Computed values

r²SCAN-L predicts that β-NaFeO2-type magnesium silicon nitride (element: Si) has an average ²⁹Si isotropic magnetic shielding of 360 ppm and a spread in silicon-29 nuclear shielding constants among sites of 0 ppm.
Boltzmann equation in r²SCAN, with Sr's mass set to 10 predicts that SrGe4O9 [P321] (temperature: 300, mass of: Sr, mass: 10.0) has a mean phonon Γ/ω at 300 K (r2SCAN BTE, atomic mass of one species altered) of 2.19 %, a relative coherence contribution to the lattice thermal conductivity at 300 K (BTE, r2SCAN, one element's mass changed) of 28.85 %, a relative weight of four-phonon processes in the scattering of heat-conducting phonons at 300 K after changing the mass of one atomic species (r2SCAN Boltzmann transport) of 16.9 % and a Λ50 at 300 K (phonon BTE, r2SCAN, mass of one element changed) of 9.2 nm.
r²SCAN+rVV10 predicts that cation-ordered wurtzite WZn3N4 has a K0 of 166 GPa.
r²SCAN+DMFT at 600 K with no U on the anions, paramagnetic gives K2NiF4-type RuBa2O4 a lowest plasmon energy (DMFT, best-conducting or mean polarization) of 1.38 eV.
r²SCAN0 predicts that GaMgF5 [P1] (remark: without LO-TO splitting) has a top zone-centre optical mode of 684 1/cm.
r²SCAN+rVV10 predicts that HfSc2Se4 [Cmmm] has a plasma frequency along the a axis of 3.48 eV, a b-axis plasma frequency of 3.88 eV, an ωp (E ∥ c) of 4.12 eV and a ħω_p (largest principal component) of 4.12 eV.
r2SCAN predicts that Y3CuO [Cmcm] has a cell volume per atom of 20.4 Å³ per atom.
r²SCAN+U gives Ni7(PO4)6 [P-1] a K0 of 108 GPa.
r2SCAN predicts that η-V3Zr3N has a magnetization M of 0.01 Bohr magnetons per atom.
r2SCAN gives VNiO4 [C2/m] (remark: the magnetic order is undecided) a maximum local magnetic moment of 0.90 μ_B, a saturation magnetic polarisation Js of 0.18 T and a ferromagnetic stabilization energy relative to the lowest competing magnetic order of 1 meV per magnetic atom.
r²SCAN+rVV10 predicts that In2Bi4S9 [P-3c1] has a shear elastic modulus of 21 GPa and an E-modulus of 57 GPa.
Eliashberg theory (on r²SCAN's linear response, with PBEsol's spin-orbit correction) predicts that Sn4Sb2P [R-3m] has a r2SCAN electronic specific heat coefficient γ, including any spin-orbit correction of 8.30 mJ/(mol K²), an anisotropic Migdal–Eliashberg critical temperature Tc (r²SCAN, SOC-corrected where applicable) of 1.9 K, an electron-phonon mass enhancement parameter λ of 0.61, a Tc (isotropic Migdal–Eliashberg) of 1.8 K, a clean-limit London penetration depth (r2SCAN, with any spin-orbit correction) of 54 nm and a ξ0 (clean limit, r2SCAN + any SOC correction) of 390 nm.